Simulation summary

1. SiO2 on (001)-oriented Si, Si atom (bonded to 1 H at 1.50 Å, 1 O at 1.73 Å and 3 Si at 2.35 to 2.53 Å; bonded to the added H; 0.6 Å into the Si from the interface) at a regular Si-Si bond with added H (charge -1; 0.3 Å into the amorphous SiO2 from the interface) in a stack: HSE06 ΔSCF (remark: atoms' shifts narrowly missed their lab check; one small model of the interface; the passivant doesn't stay bonded at the defect; the frozen core made Si's shifts 12% too large in test molecules) change in the same atom's Si 2p binding energy on introducing the defect -0.89 eV
2. W2C (space group #162), Sn_W: RPBE on r2SCAN geometries (remark: not checked against measurements) dissolution energy of Sn with elemental bulk Sn and W as reference states 3.39 eV
3. the aqueous cleavage of the Si-N bond of Si(NH2)2(OH)-NHSiH3 (a cluster model of silicon nitride) by NH2OH (by its O), 3 further explicit waters, etchant at 1 mol/L, a second alternative to the lowest path found, associative path: LC-ωPBE-D3(BJ)/SMD//B3LYP-D4 (remark: this method missed its lab check; rough, as a constrained structure stands in for a saddle; ωB97M-V's Si-N barriers are far below those from measured etch rates) Gibbs energy of activation at 25 °C taken as the largest increase from the reactants or any preceding minimum 74.1 kJ/mol
4. monoclinic ZrO2, Sc_Zr-Ta_Zr, charge +1, spin 1/2, about C1 symmetry, nucleus: Sc with 7 O at 2.06 to 2.27 Å, part of the defect, 2.14 Å from the atom with the most spin: r2SCAN on HSE06 geometries (remark: not checked against measurements) scandium-45 quadrupole coupling constant (QCC) -6.06 MHz
5. hexagonal BN, Al_B-Si_B, at the measured lattice, charge -1, atom: Al with 4 N at 1.74 to 2.09 Å, part of the defect: PBEsol ΔSCF on r2SCAN geometries (remark: such values missed their lab check, which had only other elements) Al 2p core-level binding energy shift relative to substitutional Al on the B site in charge state 0 -0.57 eV
6. amorphous In-Zn oxide (In:Zn = 1:1), O atom (bonded to 3 In and 1 Zn; to 2 In and 2 Zn without the defect; 3.58 Å from the defect) at an O vacancy with one H 4.2 Å away (charge +1; as H on metal; the missing O was bonded to 3 In and 1 Zn; the metals nearest to the vacant site are In at 2.0 Å, In at 2.3 Å, In at 2.5 Å, Zn at 2.6 Å and Zn at 2.6 Å): HSE06 on r2SCAN geometries (remark: such values missed their lab check; a learned potential made the glass) ¹⁷O quadrupolar coupling constant C_Q -1.29 MHz
7. As dangling bond with one As, one Ga and one In back-bond near the Al2O3/As-terminated In0.5Ga0.5As(001) interface, 1.4 Å into the In0.5Ga0.5As from interface 2, the lower As-terminated (001) face of In0.5Ga0.5As against Al2O3, total charge 0, reaction: As-H + HF → As-F + H2: RPBE (remark: one path at one site in one model; not checked against measurements) asymptotic reaction energy (separated reactants to separated products) 0.32 eV
8. third intermediate of the wet etch of ZrO2 by aqueous HF2⁻, for cleavage of the Zr-O bond of the cluster Zr(OH)3-OZr(OH)3, no further explicit waters, etchant at 1 mol/L, a path on which the metal first binds the new group; at this point: with the bond whole and a new group other than water on the metal: B3LYP-D4/C-PCM distance between the central Zr and the leaving O 2.174 Å
9. amorphous In-Ga-Zn oxide (In:Ga:Zn = 1:4:1), Ga atom (bonded to 5 O; 3.97 Å from the defect) at interstitial H (charge -1; as a hydroxyl; nearest metals Ga at 2.5 Å, Zn at 2.5 Å, Ga at 2.5 Å, Ga at 2.5 Å and Ga at 2.7 Å): HSE06 on r2SCAN geometries (remark: such values missed their lab check; a learned potential made the glass; metals trap two of the electrons, and in HSE06 such forms are almost never as stable as charge +1; includes a lasting rearrangement of the glass) gallium-71 quadrupolar coupling C_Q 17.1 MHz
10. hydroxyl-terminated α-Al2O3(0001) (15.3 μ-OH/nm²), band of the O-H stretch of weakly hydrogen-bonded OH bonded to two Al (the lower in wavenumber of 2 such; 2 modes per cell) at the reacting site after the step Ru(chd)(CO)3 → Ru(chd)(CO)2* + CO (chd = 1,3-cyclohexadiene), computational cell 1.4 nm² in area: r2SCAN+rVV10 (remark: not checked against measurements; the product may have lower forms) surface-normal component of the infrared intensity per cell 120 km/mol
11. intermediate of the gas-phase protolysis Pt(MeCp)(CH3)2I + HI → Pt(MeCp)(CH3)I2 + CH4, total spin 0, its only reacting bonds being the reactant-side Pt-C and the product-side H-C: ωB97X-D3(BJ) H-C bond distance (bond that forms during the reaction) 1.15 Å, H-C Mayer bond order (bond formed by the reaction) 0.71
12. Ru (space group #194), ordered alloy with Mg on 1 of 16 Ru sites, neutral Ru15Mg supercell, space group P-6m2, uniaxial tension along [0001], all other stress components relaxed: RPBE true stress in tension at 15% strain 27.7 GPa, true stress in tension at 17.5% strain 27.2 GPa